Simulation summary

Q: What does r2SCAN+rVV10 with HSE06 band edges give for a film of chalcopyrite ZnSnSb$_{2}$ (100) on zinc-blende ZnTe (100), coincidence cell 2 (remark: not checked against measurements)?
A: The valence-band offset (ZnSnSb$_{2}$ minus ZnTe) is 0.50 eV and the conduction-band offset (ZnSnSb$_{2}$ minus ZnTe) is -1.17 eV.

Task: estimate the HSE06 + SOC result for the Al$_{x}$Ga$_{1-x}$N (x = 0.8125)/AlN heterojunction, strained to AlN (10$\bar{1}$0).
Answer: conduction-band offset (AlN minus Al$_{0.8125}$Ga$_{0.1875}$N) 0.324 eV, calculated bandgap of Al$_{0.8125}$Ga$_{0.1875}$N 5.137 eV and calculated bandgap of AlN 5.635 eV